Computed values

Compound  Symmetry  Theory  Remark  Result
CoV2O6·4H2O  C2/c  r2SCAN+U  -  unsigned quadrupole coupling constant (QCC) of V 4.78 MHz; highest-frequency V NQR line 1.02 MHz
NiAu2GaO6  C2/c  HSE  -  highest Ni on-site moment magnitude within atom-centered spheres 0.91 Bohr magnetons
CaLa2Pt  Cmcm  r²SCAN  -  E_form -0.6 eV/atom
MgAlCrS4  Imma  r²SCAN  -  elastic modulus c11 149 GPa; elastic modulus c12 40.1 GPa; elastic modulus c13 70.9 GPa; elastic modulus c22 151 GPa; elastic modulus c23 73.4 GPa; elastic modulus c33 120 GPa
BaZn6Ge2  P4/mmm  r²SCAN  -  density of electronic states at εF 0.22 per eV per atom
Zr6P5  C2/m  r²SCAN  -  cell volume per atom 20 Å3/atom
Pr2Cu2O5  Pbam  HSE  4f levels left out  theoretical bandgap 3.2 eV
MgMnSc2O6  R-3  r2SCAN+U  -  shear modulus μ 89.6 GPa; elastic modulus (E) 223 GPa; Poisson ratio 0.24; mass per unit volume 4.17 g/cc; B 140 GPa; universal anisotropic index 0.27
Hf2MoCo  P4/mmm  r²SCAN  -  average QTAIM charge of Hf 1.20 e; average QTAIM charge of Mo -1.15 e; average QTAIM charge of Co -1.25 e
LiPbRu2O8  C2/m  r²SCAN  -  n(O 2p) per atom summed over filled states 4.7; barycentre of the filled part of the O 2p band referenced to the Fermi energy -4.21 eV
BiGaSbO6  P-31c  r²SCAN  -  average Bader volume of Bi 15.7 Å^3; average Bader volume of Ga 6.9 Å^3; average Bader volume of Sb 8.9 Å^3; average Bader volume of O 13.2 Å^3
K6CoS4  P63mc  r2SCAN+rVV10  -  ab-plane effective electron mass 2.9 mₑ; conduction-band effective mass along c 1.3 mₑ